DFT results

crystal; space group; case; expt.; theory; remark; result
Pb2SnI6; P-3m1; neutral Cu interstitial, 36-atom cell, from the pure elements; -; PBEsol; doubtful: it includes the strain energy of another functional's geometry; defect formation enthalpy ΔHf 1.82 eV
intermetallic RuIr; R-3m; Pt dopant on a Ru site (PtRu), on 1 of 16 sublattice sites; -; SevenNet-0 (machine-learned potential); -; ΔE_sub 0.13 eV
HfTaSi; Amm2; (010) surface, 5.3 Å film; -; PBE; -; "mean nearest-neighbour (NN) spacing 2.649 Å; geometric slab thickness excluding atomic radii 3.637 Å; minimum atomic pair distance r_min 2.521 Å"
2H-AlP; -; (11-20) slab, 5.8 Å thick; bulk AlP (zincblende, F-43m): band gap 2.45 eV (298 K, indirect); HSE06; -; theoretical bandgap 2.01 eV
intermetallic PtAgCuZn; Pmm2; neutral Zn-site vacancy (VZn), 32-atom supercell, referenced to the pure elements; -; MACE-MPA-0 (machine-learned potential); -; defect formation enthalpy ΔHf 1.10 eV
CdCl2-type CoCl2; R-3m; free-standing 2D crystal, 1 monolayer; -; r2SCAN+rVV10; -; cleavage energy Ecl 0.22 J/m²
ordered Si0.5Sn0.25Ge0.25; P31m; -; -; PBE; doubtful: it includes the strain energy of another functional's geometry; energy of mixing ΔE_mix (reference states: SiGe and SiSn, both in space group P-6m2) 11.06 meV atom⁻¹
intermetallic NbWMo; P3m1; neutral Nb-on-W antisite defect (NbW), 27-atom supercell, referenced to the pure elements; -; PET-MAD-S 1.6 (machine-learned potential); -; defect formation enthalpy ΔHf -0.01 eV
SnSi2Ge3; I-4m2; -; -; PBE; doubtful: it includes the strain energy of another functional's geometry; E_f 0.09 eV per atom
huntite-type YFe3B4O12; R32; -; -; r2SCAN; not the ground state; maximum site-projected spin moment 4.164 Bohr magnetons
Ga4BAs5; R3m; -; -; PET-OMat-S (machine-learned potential); -; V/N 21.8 Å³/atom
In2NAs; P3m1; -; -; AM05; -; DOS within ~0.2 eV of EF 0.200 states/eV per atom